[SevenNet-l3i5+D3(BJ) (machine-learned potential)] SrSnF6 in P312: volume = 17.3 Å³/atom
[Stillinger-Weber (force field)] ordered Cd0.4Hg0.6Se0.2Te0.8 in C2: volume = 32.5 Å³/atom
[DFT (PBEsol)] Mn2Hf2ZrS8 in C2: volume = 20.2 Å³/atom
[DFT (PBEsol)] Sr3TaNbO8 in R3m: volume = 15.5 Å³/atom